{"formula": "hexagonal La2O3(0001) surface, bare", "case": "etch step CH2F2(g) → CH2F (on 1 La and 1 O) + F (on 3 La), with the surface's La-O formed (CH2F2 breaking its C-F bond), supercell cross-section 1.20 nm²", "xc": "r2SCAN+rVV10", "remark": "charges from the smooth valence density", "Bader charge QB (reacting La, TS) [e]": 2.13, "Bader charge QB (reacting O, TS) [e]": -1.23, "Bader charge QB (reacting C, TS) [e]": 0.83, "Bader charge QB (reacting F, TS) [e]": -0.68}
{"formula": "α-cristobalite SiO2(101) with 4.9 single silanols per nm²", "case": "reaction O-La(iPrCp)2* + O3 → O-La(iPrCp)(iPrCpO3)* (oxidant's insertion; following O-H* + La(iPrCp)3 → O-La(iPrCp)2* + iPrCpH; the grafted La is bonded to two O and two OH of the surface), 1.63 nm² cell", "xc": "r2SCAN+rVV10", "remark": "the reference surface relaxed to a lower form", "net charge of the reacting La atom from Bader analysis of the transition state [e]": 2.01}